Crystal, Symmetry, Case, Method, Remark, Result
NbMo2Se6, -, two-dimensional structure, BEEF-vdW, -, ionization energy 5.65 eV
fluorite-type purple plague, -, "substitutional Cd impurity at the Al site, on 1 of 16 sublattice sites", DFT-HSE06, -, density of states within about 0.4 eV of the Fermi level 0.261 states/eV per atom
Mg8SiGe3, Pm-3m, "neutral Ge self-interstitial, cell size N_atoms = 24", DFT-HSE06, doubtful, net spin moment of the cell 0.252 μB; largest spin moment on one atom 0.024 μB
Ge3Si5, I-42m, "substitutional Al impurity at the Ge site (site 1 of 2), on 1 of 24 sublattice sites", DFT-r2SCAN, doubtful, substitution energy 0.74 eV
Ge2As2Te5, P-3m1, "substitutional Sn impurity at the Ge site, on 1 of 8 sublattice sites", LAK, doubtful: it includes the strain energy of another functional's geometry, substitution energy -0.36 eV
Ba3CaMg4Bi8, I4mm, -, DFT-r2SCAN, -, density 6.855 g/cm³; mean distance to the nearest neighbour 3.181 Å; lattice constant a 6.594 Å; lattice constant c 24.75 Å; mean distance from Ba to its 12 nearest neighbours 3.824 Å; mean distance from Ca to its 12 nearest neighbours 3.764 Å
Ag2GeSSe2, Cmc21, -, DFT-r2SCAN, -, energy of formation -0.25 eV/atom
IrAl2O6, P42/mnm, "substitutional Zn impurity at the Al site, on 1 of 8 sublattice sites", DFT-PBEsol, -, density of states within about 0.4 eV of the Fermi level 0.453 states/eV per atom
Ta8Ag, I4/mmm, "Cd substituting for Ag, 1 in 5", PET-OMAD-S (machine-learned potential), -, substitution energy 0.03 eV
TiNb4TaC6, P1, "neutral C vacancy (next to 5 Nb and 1 Ti), 36-atom supercell, elemental reference states", r2SCAN+SOC, doubtful: it includes the strain energy of another functional's geometry, defect formation energy 0.33 eV
Ba2SnBiO6, Fm-3m, -, DFT-r2SCAN, -, density of states within about 0.4 eV of the Fermi level 0.102 states/eV per atom
FePt2Ni, P4/mmm, "substitutional Co impurity at the Ni site, on 1 of 8 sublattice sites", DFT-PBEsol, -, density of states within about 0.4 eV of the Fermi level 0.931 states/eV per atom; spin polarisation near the Fermi level -49.40 %; net spin moment of the cell 38.38 μB; largest spin moment on one atom 3.166 μB
Cu2BiInSe4, I-42m, "substitutional Ti impurity at the Bi site, on 1 of 4 sublattice sites", r2SCAN+D3(BJ), -, theoretical widest gap near the Fermi level 0.472 eV; theoretical gap between filled and empty levels 0.472 eV
VCrMnSi, F-43m, "(110) surface, 6.0 Å film", DFT-r2SCAN, doubtful, net moment 0.94 μB/atom
A15 triniobium aluminide, Pm-3n, -, MS0, -, density of states within about 0.4 eV of the Fermi level 1.208 states/eV per atom
Sc4Rh7Ge6, Im-3m, "substitutional Bi impurity at the Ge site, dopant: Bi, 16.7%", HSE12s, -, density of states within about 0.4 eV of the Fermi level 0.299 states/eV per atom
Sr2SnPbH12, R-3, -, DFT (LDA), -, density of states within about 0.4 eV of the Fermi level 0.095 states/eV per atom; shear modulus (Hill average) 20.85 GPa; Young's modulus (Hill average) 51.52 GPa; elastic constant C11 60.86 GPa; elastic constant C12 -1.12 GPa; elastic constant C13 17.12 GPa
MgCd2Zn2Se5, R3m, -, optPBE-vdW, -, mean electron mass 0.09 m_e
Pd2Al, Pnma, "substitutional Cd impurity at the Al site, on 1 of 8 sublattice sites", MACE-MPA-0 (machine-learned potential), -, substitution energy 1.75 eV
infinite-layer CaCuO2, -, "substitutional Si impurity at the Cu site, on 1 of 8 sublattice sites", DFT-PBEsol, -, substitution energy -4.57 eV
Be2SeTe, I-42d, "substitutional Bi impurity at the Te site, on 1 of 16 sublattice sites", r2SCAN+rVV10, -, net spin moment of the cell 1 μB; largest spin moment on one atom 0.184 μB
Zr3O, P6322, "substitutional Cl impurity at the O site, on 1 of 6 sublattice sites", DFT (LDA), doubtful: it includes the strain energy of another functional's geometry, substitution energy 4.33 eV
MnPd9Au2, P4/mmm, "substitutional Ni impurity at the Au site, on 1 of 8 sublattice sites", DFT-r2SCAN, -, substitution energy 0.42 eV
BaAgCrTe3, P21/m, "(001) surface plane, film 9.5 angstroms in thickness", DFT-r2SCAN, -, work function 5.17 eV